rhombohedral Li2TaNbO6 (R3), N dopant on an O site (N_O) (site 1 of 2), 1 in every 24 substituted; SevenNet-0 (machine-learned potential); substitutional energy 4.86 eV
fluorite-type CoSi2 (Fm-3m), Pd substituting for Co, 1 in 8; SevenNet-0 (machine-learned potential); substitutional energy 0.72 eV
willemite-II silicon nitride, Al dopant on a Si site (Al_Si), 1 in every 24 substituted; r2SCAN+D3(BJ); substitutional energy 1.26 eV
rhombohedral Li2NbBiO6 (R-3), W dopant on a Nb site (W_Nb), 1 in every 4 substituted; PET-MAD-S 1.6+D3(BJ) (machine-learned potential); substitutional energy 0.90 eV
tetragonal Ge2SiN4 (I-42d), S dopant on a N site (S_N), 1 in every 16 substituted; MACE-MPA-0 (machine-learned potential); substitutional energy 2.06 eV
TlIn (R-3m), Pb substituting for In, 1 in 16; PET-OMAD-S (machine-learned potential); substitutional energy -0.04 eV
triclinic MgSi (P-1), Pb dopant on a Mg site (Pb_Mg) (site 2 of 3), 1 in every 18 substituted; PBEsol; substitutional energy 0.99 eV
τ-Ni23B6, Pt dopant on a Ni site (Pt_Ni) (next to 4 Ni), 1 in every 23 substituted; PET-OMat-S (machine-learned potential); substitutional energy -0.34 eV
trigonal ordered AlSe0.75S0.25 (P3m1), Cd dopant on an Al site (Cd_Al) (site 2 of 4), +3% biaxial strain in the (0001) plane, 1/16 doping; LDA (remark: doubtful: it includes the strain energy of another functional's geometry); substitutional energy 1.24 eV
orthorhombic MgHfB4 (Pmmm), Ag dopant on a Mg site (Ag_Mg), 1 in every 4 substituted; r2SCAN; substitutional energy 2.48 eV
trigonal In2GaPAs2 (P3m1), Mg dopant on an In site (Mg_In) (next to 3 As and 1 P), 1 in every 8 substituted; LDA (remark: doubtful: it includes the strain energy of another functional's geometry); substitutional energy -0.05 eV
2H-WSe2 (P63/mmc), Cl substituting for Se, 1 in 16; PBE+D3(BJ) (remark: doubtful: the cell may not be fully relaxed); substitutional energy 1.02 eV
InAlS3 (R32), Zn substituting for In, 1 in 6; PET-OMat-S (machine-learned potential); substitutional energy 0.50 eV
trigonal NbWSSe3 (P3m1), Mo dopant on a W site (Mo_W), 1 in every 4 substituted; PBE+D3(BJ); substitutional energy -0.38 eV
trigonal SrMgCuSb2 (P3m1), Te dopant on a Sb site (Te_Sb) (next to 1 Cu and 3 Mg), 1 in every 12 substituted; PET-OMat-S (machine-learned potential); substitutional energy -1.43 eV
trigonal MgZn2O3 (P-3m1), Ag dopant on a Mg site (Ag_Mg), +3% (0001) biaxial strain ({111} of the parent cubic lattice), 1 out of 4 replaced; PBEsol; substitutional energy 6.03 eV